Q: What does ωB97X-D3(BJ) give for the gas-phase protolysis Nb(CH3O)3F2 + CH3OH → Nb(CH3O)4F + HF?
A: The length of the new niobium–oxygen bond in the first reaction product is 1.88 Å, the Mayer bond order (MBO) of the newly formed Nb–O bond in the first product is 0.96, the Hirshfeld charge of Nb in the first product is 1.01 e, the length of the newly formed H–F bond in the second product is 0.93 Å and the Mayer bond order of the new H-F bond in the second product is 0.97.

Task: estimate the RPBE//rev-vdW-DF2 result for MoO2Cl2* dissociation into MoO2Cl* and Cl* on Si-terminated Mo3Si(110) with 5.9 preadsorbed I atoms per nm² (1.35 nm² cell) (remark: the barrier may be far too high, as the path may not begin at the reactant's lowest pose; the layer rearranges into a higher form than its reference, and a lower one may exist; it binds differently on the clean surface).
Answer: transition-state destabilisation relative to the clean surface, both energies referenced to the gas (positive = less stable) 3.85 eV

Task: estimate the rev-vdW-DF2 result for atomic fluorine incorporated interstitially just below the (111)-oriented Pd surface (the most weakly bound atom of an adsorbed layer of 5.0 F atoms/nm² (3 per cell), with the others left on the surface, most stable site 2.15 to 4.3 Å deep) (remark: a host atom moved far off its site).
Answer: vertical offset of F above the highest atoms of the clean substrate -2.75 Å, closest fluorine–palladium contact distance 2.05 Å, distance between F and its nearest F neighbour in the adsorbed layer 4.78 Å and Bader charge of the fluorine atom -0.63 e

Task: estimate the HSE06 ΔSCF on r2SCAN+rVV10 geometries result for a surface N atom (bonded to 2 Al, and to Mo of the adsorbate; 0.2 Å above the adsorbate-free surface's top heavy atom) beside reacted MoF6 (split into F4Mo (on Al and N) and 2 × F (on Al)) on bare AlN(10-10) (coverage 1.08 per nm²) (remark: its lab check passed, but had no case like this; other products may be lower; less sure, as electrons probably drifted into a level that the hole pulls down).
Answer: N 1s core ionization energy (relative to the vacuum level of the surface with no adsorbate, calibrated using one experimental peak) 403.25 eV and N 1s CLS relative to the substrate component 2.13 eV

Q: What does DFT (PBEsol) give for the band of the antisymmetric Al-O stretch of O bonded to three Al and Hf (mixed with the motion of the slab's own bonds; one mode per cell) at the reacting site after the step O-H* + HfCl4 → O-HfCl3* + HCl on amorphous Al2O3 surface carrying 7.2 × 10¹⁴ OH/cm² (1.1 nm² cell) (remark: one small patch, and a learned potential made the glass; other bonds also changed, which the equation doesn't show; the product may have lower forms)?
A: The mean bond length ⟨r⟩ of the stretching bonds is 1.867 Å.

Task: estimate the LC-ωPBE-D3(BJ)/SMD//B3LYP-D4 result for the aqueous cleavage of the Si-N bond of Si(NHSiH3)(NH2)2-NHSiH3 (a cluster model of silicon nitride) by two HF (3 further explicit waters, etchant at 1 mol/L, its parts already together, associative path) (remark: this method missed its lab check).
Answer: Gibbs free energy change for forming the third intermediate (adduct) from the isolated reactants at 25 °C -96.0 kJ mol⁻¹, ΔG_TS4 relative to the sum of the isolated reactants (H transfer, T = 25 °C) -61.9 kJ mol⁻¹, Gibbs free energy change from the separated reactants to the fourth intermediate (an adduct) at 25 °C -60.8 kJ mol⁻¹, free energy ΔG at 25 °C of transition state 5 (transfer of hydrogen) relative to the free reactants -60.4 kJ mol⁻¹, ΔG of the fifth intermediate (adduct) vs. separated reactants at 25 °C -64.3 kJ mol⁻¹ and TS6 Gibbs energy vs. free reactants (Si-N bond rupture, 25 °C) -45.0 kJ mol⁻¹

Task: estimate the PBEsol on r2SCAN geometries result for interstitial O (1.9 Å into the monoclinic HfO2(010) from the electrode's outer plane; nearest its centre are O at 0.0 Å, Pt at 2.0 Å and Hf at 2.1 Å) in a stack of monoclinic HfO2(010) between Pt(111) electrodes (remark: atoms' shifts narrowly missed their lab check; one small model of the interface).
Answer: defect-induced Pt 4f core-level binding-energy shift without final-state effects, for an individual atom 2.0 Å from the defect centre 0.81 eV, defect-induced initial-state Hf 4f binding-energy shift for one atom 2.1 Å from the defect center (lower-valued of 2 site types at that distance) -0.33 eV, defect-induced ΔE_B(Hf 4f) (initial state, one atom 2.1 Å from the defect center, higher of 2 distinct values there) -0.26 eV, defect-induced O 1s core-level binding-energy shift without final-state effects, for an individual atom 2.5 Å from the defect centre -0.37 eV, defect-induced O 1s core-level binding-energy shift without final-state effects, for an individual atom 2.6 Å from the defect centre -0.34 eV and defect-induced O 1s core-level binding-energy shift without final-state effects, for an individual atom 2.7 Å from the defect centre -0.21 eV

Q: What does r2SCAN meta-GGA give for an H atom (of a hydroxyl; nearest O at 0.977 and 1.93 Å; its O has Zn at 2.03 Å (which has 5 O), Zn at 2.19 Å (3 O), Zn at 2.19 Å (5 O)) at interstitial H (charge -1; as a hydroxyl; nearest metals Zn at 2.5 Å, Zn at 2.6 Å, Zn at 2.7 Å, Zn at 2.7 Å and Zn at 2.8 Å) in a-InZnO (In:Zn = 1:3) (remark: such values missed their lab check, which had only other elements; a learned potential made the glass; it may ionize in a larger cell; metals trap two of the electrons, and in HSE06 such forms are almost never as stable as charge +1; includes a lasting rearrangement of the glass)?
A: The ²H quadrupole coupling constant C_Q is 0.257 MHz and the η (EFG) is 0.05.

Q: What does optB86b-vdW on r2SCAN geometries give for Ni_Nb in NbSi2 in #180 (remark: not checked against measurements)?
A: The heat of solution of nickel (references: bulk Ni and bulk Nb) is 2.32 eV.

Q: What does DD-RSH-CAM give for interstitial Au in ceria (CeO2) in Fm-3m?
A: The closest gold–oxygen distance, charge state +5 is 2.01 Å, the closest gold–oxygen distance, charge state +3 is 2.00 Å, the closest gold–oxygen distance, charge state +1 is 2.43 Å and the closest gold–oxygen distance, charge state 0 is 2.44 Å.

Task: estimate the HSE06 on r2SCAN geometries result for the O atom (of those within 4 Å) whose 1s level changes most at an O vacancy (charge +2) in amorphous Ga-Zn oxide (Ga:Zn = 5:1) (remark: such values missed their lab check; a learned potential made the glass; some sites include a lasting rearrangement of the glass).
Answer: site-averaged magnitude of C_Q for ¹⁷O (35 sites) 5.53 MHz, lowest absolute value of C_Q(¹⁷O) across 35 sites 2.52 MHz, largest absolute ¹⁷O quadrupole coupling constant C_Q among 35 sites 7.61 MHz, ¹⁷O C_Q magnitude std. dev. (1σ, 35 sites) 1.42 MHz, absolute value of C_Q(¹⁷O), averaged over the 6 sites with 2 Ga + 1 Zn coordination 5.76 MHz and magnitude of the ¹⁷O quadrupole coupling constant C_Q (e²qQ/h), mean of 20 sites bonded to 3 Ga 6.31 MHz

Task: estimate the optB86b-vdW on r2SCAN geometries result for Zr_Ta in TaSi2 in #180 (remark: not checked against measurements).
Answer: heat of solution of zirconium (references: bulk Zr and bulk Ta) -0.27 eV